We ran r2SCAN+U on KLi2CrF6 (P4mm) and found that its net moment is 0.00 μB per atom. When YMn2GeC (Cmcm) is calculated with r²SCAN, the net moment is 0.00 μB per atom. We ran HSE06 on CuBr (P63/mmc) and found that its computed least direct gap is 2.09 eV. Experimentally, CuBr (γ, cubic, F-43m) has a band gap of 3.08 eV (direct, at low temperature). We ran r²SCAN on K2Mn3S4 (C2/m) and found that its computed band gap is 1.92 eV. We ran GGA-PBE on AlTiN2 (R-3m) and found that its energy of formation is -1.33 eV per atom. When Gd2MgIrO6 (P2_1/c) is calculated with r²SCAN, the largest atomic moment is 6.85 μB, the magnetisation is 1.29 T and the lead of parallel spins over the best other order is -8 meV per magnetic atom. When lithium selenoindate (LiInSe2) (R-3m) is calculated with GW (G₀W₀@r2SCAN), the computed band gap is 1.97 eV. Measurements on LiInSe2 (orthorhombic, Pna21) find a band gap of 2.86 eV (direct). We ran r2SCAN+rVV10 on Li2EuBe2Si2 (R-3m) and found that its bulk modulus is 57 GPa. We ran a test of r2SCAN's magnetic order (no splitting calculated) on KRuF6 (R-3) and found that its mean altermagnetic splitting in HSE06 is 0.000 eV. We ran r²SCAN on LuCdAl (P6_3mc) and found that its energy of formation is -0.38 eV per atom. When Tb2Mg (I4/mmm) is calculated with GGA-PBE (remark: 4f moments left out), the largest atomic moment is 0.09 μB, the magnetisation is 0.04 T, the size of the spin polarisation at Fermi level is 4 % and the lead of parallel spins over the best other order is 1 meV per magnetic atom. When Tl2HgSiTe4 (I-42m) is calculated with HSEsol, the energy of formation is -0.26 eV per atom. When Rh4CuAl3 (P4/mmm) is calculated with r²SCAN, the density is 8.83 g/cm³, the cohesive energy is 5.44 eV/atom and the states at Fermi level is 0.339 per eV per atom. When ZnNi2Co2O5 (Immm) is calculated with r2SCAN+U, the energy of formation is -1.30 eV per atom. When Ni2CoO6 (P-31m) is calculated with HSE06, the computed least direct gap is 2.22 eV. We ran r²SCAN on KCu3S3 (P-6m2) and found that its density is 4.07 g/cm³, its energy above competing phases is 81 meV/atom, its cohesive energy is 3.56 eV/atom and its states at Fermi level is 0.78 per eV per atom.